{"compound": "TlSbF₆", "space_group": "R-3", "method": "SevenNet-l3i5 (machine-learned potential)", "elastic stiffness coefficient c44 [GPa]": 4.36, "polycrystalline Poisson's ratio ν (Hill average)": 0.300, "polycrystalline longitudinal sound velocity [km/s]": 1.981, "polycrystalline shear wave velocity [km/s]": 1.059, "elastic Debye temperature θD [K]": 134.2}
{"compound": "ZrWTi₃C₅", "space_group": "R3m", "method": "PET-MAD-S 1.6 (machine-learned potential)", "elastic stiffness coefficient c44 [GPa]": 182.1, "polycrystalline Poisson's ratio ν (Hill average)": 0.216, "polycrystalline longitudinal sound velocity [km/s]": 7.920, "polycrystalline shear wave velocity [km/s]": 4.765, "elastic Debye temperature θD [K]": 709.5}
{"compound": "Ni3AuC", "space_group": "Pm-3m", "system": "on the lattice of Ni3AuO", "method": "r²SCAN", "elastic stiffness coefficient c44 [GPa]": 54.17, "largest local magnetic moment (spin contribution) [μ_B]": 0.294, "polycrystalline Poisson's ratio ν (Hill average)": 0.352, "polycrystalline longitudinal sound velocity [km/s]": 5.091, "polycrystalline shear wave velocity [km/s]": 2.435, "elastic Debye temperature θD [K]": 363.3}
{"compound": "GaAlAsSb", "space_group": "P3m1", "system": "on the lattice of GaAlPSb", "method": "PET-OMAD-S (machine-learned potential)", "elastic stiffness coefficient c44 [GPa]": 24.55, "polycrystalline Poisson's ratio ν (Hill average)": 0.320, "polycrystalline longitudinal sound velocity [km/s]": 4.727, "polycrystalline shear wave velocity [km/s]": 2.435, "elastic Debye temperature θD [K]": 279.9}